Formula, Case, Method, Remark, Result
regular O atom near the interface of amorphous SiO2 on rutile SnO2(101), "3.7 Å into the amorphous SiO2 from interface 1, total charge +1, reaction: O-H → H on another O, sought towards the channel's middle", HISS, one path at one site in one model; a higher saddle may be missing; not checked against measurements, reverse reaction barrier 1.20 eV
amorphous In-Ga-Zn oxide (In:Ga:Zn = 10:1:1), "O atom (bonded to 3 In and 1 Zn; 2.82 Å from the defect) at an O vacancy (charge 0; the missing O was bonded to 3 In and 1 Ga; nearest metals Ga at 1.5 Å, In at 2.2 Å, In at 2.2 Å, In at 2.8 Å and In at 3.6 Å)", r2SCAN, such values missed their lab check; a learned potential made the glass; the structure isn't a minimum in HSE06; includes a lasting rearrangement of the glass, NQCC C_Q for ¹⁷O -1.20 MHz; EFG tensor asymmetry 0.69
"zinc- and molybdenum-codoped wurtzite GaN, with 25% and 8.33% of cation sites occupied, respectively", "stress-free, one quasi-random Ga32Zn12Mo4N48 cell, lowest unconstrained path found for polarization reversal in 48 formula units", r²SCAN+rVV10, an electronic state is unsure, transition-state cell volume normalised by the number of cation sites 23.98 Å3; saddle-point c/a ratio 1.642
β-silicon nitride, "technetium atom occupying a silicon lattice site, charge 0, spin 1/2, about Cs symmetry, nucleus: Si with 4 N at 1.71 to 1.75 Å, 3.27 Å from the atom with the most spin, mean of 2 alike", HSE06, the isotropic part lacks core polarization, eigenvalue of A(²⁹Si) closest to zero -21.2 MHz; ²⁹Si A-tensor principal component of second-largest magnitude -21.4 MHz; ²⁹Si principal hyperfine coupling constant of largest magnitude -26.4 MHz
elementary step SiH3N(CH3)2* → N(CH3)2* + SiH3* over Mo/Si-terminated MoSi2(110) (tetragonal phase), -, optB88-vdW//rev-vdW-DF2, the same calculation in rev-vdW-DF2 missed its lab check, "ETS − EIS, with the adsorbed reactant as initial state 0.73 eV; apparent activation barrier, referenced to the gas-phase reactant -0.98 eV"
baddeleyite (zirconium dioxide), "hafnium atom occupying a zirconium lattice site complexed with a nitrogen atom occupying an oxygen lattice site, charge +2, at a 3-fold site of O, C1 symmetry, atom: the defect's N, with 1 O, 1 Zr and 1 Hf as neighbours", r2SCAN, -, "highest single-atom vibrational wavenumber with all other atoms frozen 771 cm^-1; Einstein-oscillator wavenumber ν̃_E for one atom vibrating along its second-stiffest axis in an otherwise rigid lattice 575 cm^-1; ν̃_E (softest axis, all other atoms fixed) 331 cm^-1"
wurtzite indium(III) nitride, "tantalum atom occupying an indium lattice site, charge +2, no free-carrier scattering, 1e20 defects/cm³, averaged over directions", PBEsol (partly with r²SCAN force constants) + T-matrix and Boltzmann transport, "the same calculation in r2SCAN missed its lab check on dopants that give free carriers; the defect's scattering is probably a little low; from a small supercell, whose images affect the defect strongly; the host's gap nearly or wholly closes in this functional", phonon thermal conductivity at 300 K with mean free paths limited to 20 nm by boundary scattering 10.0 W/(m K); phonon thermal conductivity at 300 K with mean free paths limited to 100 nm by boundary scattering 23.3 W/(m K); phonon thermal conductivity at 300 K with mean free paths limited to 1000 nm by boundary scattering 44.5 W/(m K)
SiI2 adsorbed on Si-terminated Mo3Si(110) precovered with 4.4 Cl per nm², 1.35 nm² cell, rev-vdW-DF2, -, minimum adsorbate–surface I–Mo distance 2.90 Å; nearest-neighbour distance from adsorbate Si to surface Si 2.39 Å; minimum adsorbate–surface Si–Mo distance 2.47 Å; d_max(I-Si) within the adsorbate 2.63 Å
amorphous Ga-Zn oxide (Ga:Zn = 5:1), "Zn atom (bonded to 4 O; 3.49 Å from the defect) at an O vacancy holding one H (charge +1; as H on metal; the missing O was bonded to 2 Ga and 1 Zn; nearest metals Ga at 1.7 Å, Zn at 2.0 Å, Ga at 2.5 Å, Ga at 2.8 Å and Ga at 3.2 Å)", r2SCAN, such values missed their lab check; a learned potential made the glass, ⁶⁷Zn quadrupolar coupling constant C_Q 43.7 MHz; EFG tensor asymmetry 0.72
hexagonal gallium(III) nitride, "boron atom occupying a gallium lattice site complexed with the beryllium interstitial, charge 0, C1 but nearly Cs symmetry, local vibrational mode: the 9th highest of 13, in a phonon gap", r2SCAN, "its lab check passed, but had no case like this", harmonic wavenumber 471 cm^-1; harmonic LVM frequency for ¹⁰B instead of ¹¹B at the defect B site 478 cm^-1
a-In-Zn-O (cation ratio In:Zn = 1:1), "In atom (bonded to 6 O; 2.87 Å from the defect) at interstitial H (charge -1; as a hydroxyl; nearest metals In at 2.6 Å, Zn at 2.6 Å, In at 2.6 Å, In at 2.9 Å and Zn at 2.9 Å)", r2SCAN, "not checked against measurements; a learned potential made the glass; metals trap two of the electrons, and in HSE06 such forms are almost never as stable as charge +1; includes a lasting rearrangement of the glass; without the cell's charged background, about 0.2 eV higher per unit of positive charge; with the core hole its sign may differ", "ΔEB(In 1s, initial state) with respect to the pristine-film In average 0.07 eV; initial-state In 1s core-level binding energy shift relative to the same atom in the defect-free structure 0.17 eV"
zinc-blende gallium(III) phosphide, "rhodium atom occupying a gallium lattice site, in its lowest form at each charge", DD-r²SCAN, the spin is unsure; not checked against measurements, "minimum principal component of the elastic dipole tensor for q = 0 (positive = expansive) -8.3 eV; intermediate eigenvalue of the elastic dipole tensor in charge state 0 (positive for lattice expansion) -7.7 eV; highest principal component of the elastic dipole tensor, P_max (charge state 0, positive for expansion of the host) 6.5 eV"